ML WSSe (S side down) in contact with hafnium ditelluride by r²SCAN+rVV10 => unrelaxed work of separation 0.262 J/m², spacing 3.516 Å, work function of the contact 4.883 eV, change of vacuum level on adding the sheet -0.709 eV
ML bismuth telluride in contact with ruthenium aluminide (110) by r²SCAN+rVV10 (remark: the sheet didn't stay whole) => unrelaxed work of separation 2.085 J/m², spacing 2.362 Å, work function of the contact 4.784 eV, change of vacuum level on adding the sheet -0.047 eV
monolayer SnSe2 on VSe2 by r²SCAN+rVV10 => unrelaxed work of separation 0.253 J/m², spacing 3.446 Å, work function of the contact 5.226 eV, change of vacuum level on adding the sheet 0.100 eV
ML molybdenum diselenide in contact with niobium disulfide by r²SCAN+rVV10 => unrelaxed work of separation 0.372 J/m², spacing 3.156 Å, work function of the contact 6.294 eV, change of vacuum level on adding the sheet -0.714 eV
ML α-In2Se3 (octahedral indium down) in contact with bismuth(01-12) by r²SCAN+rVV10 => unrelaxed work of separation 0.373 J/m², spacing 3.325 Å, work function of the contact 4.155 eV, change of vacuum level on adding the sheet -0.352 eV
monolayer h-BN on Cu(100) by r²SCAN+rVV10 => unrelaxed work of separation 0.413 J/m², spacing 3.184 Å, work function of the contact 4.595 eV, change of vacuum level on adding the sheet -0.847 eV
ML bismuth selenide in contact with hafnium nitride (100) by r²SCAN+rVV10 (remark: the sheet didn't stay whole) => unrelaxed work of separation 2.394 J/m², spacing 2.719 Å, work function of the contact 2.272 eV, change of vacuum level on adding the sheet 2.319 eV
ML h-BN in contact with rhenium(10-10) by r²SCAN+rVV10 => unrelaxed work of separation 0.737 J/m², spacing 2.926 Å, work function of the contact 4.808 eV, change of vacuum level on adding the sheet -1.099 eV
ML α-In2Se3 (tetrahedral indium down) in contact with tantalum(111) by r²SCAN+rVV10 (remark: the sheet didn't stay whole) => unrelaxed work of separation 6.004 J/m², spacing 0.923 Å, work function of the contact 3.867 eV, change of vacuum level on adding the sheet 0.818 eV
ML WSi2N4 in contact with titanium ditelluride by r²SCAN+rVV10 => unrelaxed work of separation 0.280 J/m², spacing 3.572 Å, work function of the contact 5.025 eV, change of vacuum level on adding the sheet -0.168 eV
ML zirconium diselenide in contact with copper(100) by r²SCAN+rVV10 => unrelaxed work of separation 1.092 J/m², spacing 2.28 Å, work function of the contact 4.668 eV, change of vacuum level on adding the sheet 0.374 eV
ML platinum ditelluride in contact with cobalt(0001) by r²SCAN+rVV10 => unrelaxed work of separation 1.496 J/m², spacing 2.404 Å, work function of the contact 5.236 eV, change of vacuum level on adding the sheet -0.565 eV